First-principles data

At the r²SCAN+rVV10 level, the (110) surface of Sc3CoIn2 in P4/mmm (9.0 Å film) shows a surface energy σ of 1.50 J/m². At the DFT (r2SCAN) level, the (001) surface of Ti2VSi6 in C222 (19.4 Å film) shows a surface energy σ of 1.92 J/m². At the DFT (PBEsol) level, a (110) slab of TiW4 in I4/m (film 5.0 angstroms in thickness) shows a surface energy σ of 4.07 J/m². According to DFT (PBEsol), a (110) slab of Ga2Si2O7 in C2/m (film 9.7 angstroms in thickness) has a surface energy σ of 0.69 J/m². At the hybrid DFT (HSE06) level, the (110) surface of Sc3Ru2Cu in P4/mmm (4.5 Å film) (remark: doubtful: it includes the strain energy of another functional's geometry) shows a surface energy σ of 1.84 J/m². At the DFT (PBEsol) level, a (010) slab of double perovskite MgLa2ZrO6 (film 5.8 angstroms in thickness) shows a surface energy σ of 1.14 J/m². According to r²SCAN+rVV10, a (100) slab of LaNiAgSi2 in P4/nmm (film 6.3 angstroms in thickness) has a surface energy σ of 1.69 J/m². At the TM level, a (11-20) slab of WMo2AlN4 in P3m1 (film 7.4 angstroms in thickness) (remark: doubtful: it includes the strain energy of another functional's geometry) shows a surface energy σ of 1.62 J/m². At the HISS level, the (10-10) surface of BaRhPt2Ga4 in R-3m (4.9 Å film) (remark: doubtful: it includes the strain energy of another functional's geometry) shows a surface energy σ of 1.14 J/m². According to hybrid DFT (HSE06), a (11-20) slab of Mg4Pt2GaSi in P-6m2 (film 8.6 angstroms in thickness) (remark: doubtful: it includes the strain energy of another functional's geometry) has a surface energy σ of 1.21 J/m². According to SG4, a (11-20) slab of CoPdGe2Si2 in R3m (film 4.0 angstroms in thickness) (remark: doubtful: it includes the strain energy of another functional's geometry) has a surface energy σ of 1.28 J/m². According to hybrid DFT (HSE06), the (001) surface of Sc2SiSe in Cmcm (5.6 Å film) (remark: doubtful: it includes the strain energy of another functional's geometry) has a surface energy σ of 1.29 J/m². According to r²SCAN+rVV10, a (11-20) slab of Be6NiZn in R-3m (film 9.2 angstroms in thickness) has a surface energy σ of 1.98 J/m². At the DFT (r2SCAN) level, the (100) surface of BaMg2AgGa in I4mm (9.3 Å film) shows a surface energy σ of 0.75 J/m². At the mBEEF level, a (110) slab of PdCd in P4/mmm (film 10.6 angstroms in thickness) (remark: doubtful: it includes the strain energy of another functional's geometry) shows a surface energy σ of 0.96 J/m². At the DFT (PBEsol) level, a (010) slab of HgZn2Se3 in Cc (film 12.3 angstroms in thickness) shows a surface energy σ of 0.30 J/m².